Computed values

r2SCAN shifted to the HSE06 gap predicts that the copper scandium selenide CuScSe2 (Pnma, orthorhombic) has a refractive index n along [100] at λ = 589 nm of 3.54, a n (E ∥ b, λ = 589 nm) of 3.85 and an index of refraction along c at a wavelength of 589 nm of 3.83. r2SCAN+rVV10 shifted to the HSE06 gap gives RbBrCl4 (P-1, triclinic) a 589 nm refractive index along an indicatrix axis inclined at 52° to a of 1.58, an index of refraction at 589 nm for light polarized 37° from the c-axis of 2.31 and an index of refraction at 24° to the b-axis for a wavelength of 589 nm of 2.58. r2SCAN+rVV10 shifted to the HSE06 gap gives C14H6Ag2N2NiO10 (P-1, triclinic) a 589 nm refractive index along an indicatrix axis inclined at 43° to a of 1.75, an index of refraction at 589 nm for light polarized 41° from the c-axis of 1.96 and an index of refraction at 15° to the b-axis for a wavelength of 589 nm of 2.07. r2SCAN+rVV10 shifted to the HSE06 gap gives the thallium tantalum chloride Tl2TaCl6 (C2/m, monoclinic) an index of refraction at 589 nm for light polarized 11° from the c-axis of 1.93, a 589 nm refractive index along an indicatrix axis inclined at 25° to a of 2.12 and an index of refraction at 23° to the b-axis for a wavelength of 589 nm of 2.18. r2SCAN shifted to the HSE06 gap predicts that the barium hafnium nitride BaHf4N6 (Cmcm, orthorhombic) has a refractive index n along [100] at λ = 589 nm of 3.20, a n (E ∥ b, λ = 589 nm) of 3.09 and an index of refraction along c at a wavelength of 589 nm of 2.94. r2SCAN+U shifted to the HSE06 gap gives the nickel chromium oxide NiCrO4 (C2/m, monoclinic) a 589 nm refractive index along an indicatrix axis inclined at 23° to a of 2.41, a n (E ∥ b, λ = 589 nm) of 2.44 and an index of refraction at 589 nm for light polarized 38° from the c-axis of 2.47. r2SCAN+U shifted to the HSE06 gap gives the calcium iron molybdenum oxide Ca3Fe2Mo2O12 (P1, triclinic) an index of refraction at 589 nm for light polarized 52° from the c-axis of 2.46, an index of refraction at 589 nm for light polarized 39° from the c-axis of 2.49 and an index of refraction at 38° to the b-axis for a wavelength of 589 nm of 2.57. r2SCAN+U shifted to the HSE06 gap gives Na2MnP2O7 (P1) a 589 nm refractive index along an indicatrix axis inclined at 36° to a of 1.58, an index of refraction at 33° to the b-axis for a wavelength of 589 nm of 1.59 and an index of refraction at 589 nm for light polarized 56° from the c-axis of 1.59. r2SCAN+rVV10 shifted to the HSE06 gap gives Sm(HSeO3)(SeO3)·2H2O (P212121, orthorhombic) a refractive index n along [100] at λ = 589 nm of 1.75, a n (E ∥ b, λ = 589 nm) of 1.77 and an index of refraction along c at a wavelength of 589 nm of 1.72. r2SCAN shifted to the HSE06 gap predicts that CsNpSbO6 (Imma, orthorhombic) has a refractive index n along [100] at λ = 589 nm of 2.07, a n (E ∥ b, λ = 589 nm) of 2.09 and an index of refraction along c at a wavelength of 589 nm of 2.06. r2SCAN shifted to the HSE06 gap gives ordered Mg0.25Cd0.75O (Cmmm, orthorhombic) a refractive index n along [100] at λ = 589 nm of 2.25, a n (E ∥ b, λ = 589 nm) of 2.23 and an index of refraction along c at a wavelength of 589 nm of 2.23. r2SCAN+rVV10 shifted to the HSE06 gap gives Cs3RbAu2Sb2 (Pm) a 589 nm refractive index along an indicatrix axis inclined at 25° to a of 2.59, an index of refraction at 589 nm for light polarized 46° from the c-axis of 3.82 and a n (E ∥ b, λ = 589 nm) of 4.07. r2SCAN shifted to the HSE06 gap predicts that the lithium thallium chromium oxide LiTlCrO4 (P63, hexagonal) has a RI at 589 nm (polarization ⊥ c) of 2.15 and an index of refraction along c at a wavelength of 589 nm of 2.17. r2SCAN shifted to the HSE06 gap gives Ba3P3N7 (P2/c, monoclinic) a n (E ∥ b, λ = 589 nm) of 2.14, an index of refraction at 589 nm for light polarized 3° from the c-axis of 2.14 and a refractive index at 589 nm nearly normal to the bc plane of 2.20. r2SCAN+rVV10 shifted to the HSE06 gap predicts that KZnInCl4 (P21/m) has a n (E ∥ b, λ = 589 nm) of 1.87, a refractive index at 589 nm nearly normal to the bc plane of 1.88 and an index of refraction at 589 nm for light polarized 4° from the c-axis of 1.93. r2SCAN shifted to the HSE06 gap gives the lithium scandium neptunium fluoride Li2ScNpF8 (C2, monoclinic) a 589 nm refractive index along an indicatrix axis inclined at 19° to a of 1.55, an index of refraction at 589 nm for light polarized 63° from the c-axis of 1.57 and a n (E ∥ b, λ = 589 nm) of 1.58.